DFT results

crystal; space group; system; functional; remark; result
monoclinic zirconium dioxide; No. 14; Ta–vacancy complex (Ta_Zr–V_O), charge +1, on the O site with 4 Zr at 2.15 to 2.27 Å, atom: Ta with 6 O at 1.94 to 2.24 Å, part of the defect; r2SCAN ΔSCF; "such values missed their lab check, which had only other elements; the frozen core may make Ta's shifts 10 to 20% too large"; "Ta 4f binding energy minus that of tantalum substituting for zirconium in charge state +1 -1.08 eV; initial-state component of the Ta 4f XPS chemical shift, referenced to tantalum substituting for zirconium in the +1 charge state -0.64 eV; final-state contribution to the Ta 4f core-level shift relative to Ta on the Zr site in charge state +1 -0.44 eV"
HfZrO4; Pc; Ta on Hf's site next to interstitial H, polar orthorhombic phase, Hf and Zr in alternate (001) planes, charge 0, atom: Ta with 1 H at 1.78 Å and 7 O at 1.99 to 2.23 Å, part of the defect; HSE06 ΔSCF on r2SCAN geometries; "such values missed their lab check, which had only other elements; the frozen core may make Ta's shifts 10 to 20% too large"; Ta 4f binding energy minus that of tantalum substituting for hafnium in charge state +1 -0.87 eV
TaN(001)/a-HfO2/TaN(001) stack with 4.8 extra O atoms per nm²; -; "Ta atom (bonded to 1 H at 1.88 Å, 1 O at 2.06 Å and 5 N at 2.11 to 2.40 Å; bonded to the added H; 0.4 Å outside the electrode's outer plane) at H on O's site (1.9 Å into the amorphous HfO2 from the electrode's outer plane) in a stack"; r2SCAN ΔSCF; "atoms' shifts narrowly missed their lab check; one small model of the interface; the stack has a lower, rebuilt form; includes a wider rearrangement of the stack; atoms move off their sites"; Ta 4f core-level shift (CLS) referenced to the same atom in the defect-free cell -0.52 eV
TaC(001)/m-HfO2(001)/TaC(001) MIM structure; -; "Ta atom (bonded to 5 C at 2.15 to 2.29 Å; 2.4 Å from the defect's centre; 4.4 Å into the electrode from the electrode's outer plane) at a C vacancy (4.4 Å into the electrode from the electrode's outer plane) in a stack"; PBEsol ΔSCF on r2SCAN geometries; "atoms' shifts narrowly missed their lab check; one small model of the interface; the stack has a lower, rebuilt form"; "Ta 4f core-level shift (CLS) referenced to the same atom in the defect-free cell -0.20 eV; initial-state term of ΔEB(Ta 4f) relative to the same atom in the defect-free model -0.20 eV; screening part of the defect-induced Ta 4f core-level shift (same atom, with vs. without the defect) 0.00 eV"